1. polar orthorhombic hafnia [Pca21, #29], Hf-site Zr, charge -1, spin 1/2, about C1 symmetry, nucleus: Hf with 7 O at 2.07 to 2.34 Å, 3.27 Å from the atom with the most spin: HSE06 (remark: hardly checked against measurements for such a metal; the electron may be partly the host's own; the isotropic part lacks core polarization) ¹⁷⁷Hf isotropic hyperfine parameter a_iso -15.9 MHz, axial part (A∥ − A_iso)/2 of the ¹⁷⁷Hf hyperfine tensor 2.50 MHz
2. HZO (HfZrO4) [Pc, #7], vacancy–W defect pair (V(Hf)–W(Hf)), polar orthorhombic phase, Hf and Zr in alternate (001) planes, charge -1, spin 1/2, about C1 symmetry, nucleus: Hf with 7 O at 2.02 to 2.26 Å, 2.12 Å from the atom with the most spin: HSE06 (remark: this charge is never the stable one; the isotropic part lacks core polarization) ¹⁷⁷Hf isotropic hyperfine parameter a_iso -21.3 MHz, axial part (A∥ − A_iso)/2 of the ¹⁷⁷Hf hyperfine tensor 0.80 MHz
3. hafnon (hafnium silicate), Y–B defect pair (Y(Hf)–B(Si)), charge -1, spin 1/2, about Cs symmetry, nucleus: Hf with 8 O at 2.06 to 2.45 Å, 2.2 Å from the atom with the most spin: r2SCAN on HSE06 geometries (remark: the isotropic part lacks core polarization) ¹⁷⁷Hf isotropic hyperfine parameter a_iso -30.1 MHz, axial part (A∥ − A_iso)/2 of the ¹⁷⁷Hf hyperfine tensor 2.80 MHz